Calculated properties

Within HSE, monoclinic Ca₂ScIn₃O₈ (#8) is found to have a calculated band gap of 4.0 eV.

tetragonal VTiTaO₆ (#102) was studied in r²SCAN, where its volume equals 11 Å³ per atom.

Within HSE, orthorhombic Ta₂CuCo₃Ni₂ (#65) is found to have a density of states within about 0.2 eV of the Fermi level of 0.236 states/eV per atom.

orthorhombic Au₇Cu₂In₂ (#71) (+3% (001) biaxial strain, out-of-plane dimension fixed) was studied in r²SCAN, where its mean distance to the nearest neighbour equals 2.795 Å, its shortest distance from In to its first shell of neighbours equals 2.857 Å and its longest distance from In to its first shell of neighbours equals 3.265 Å.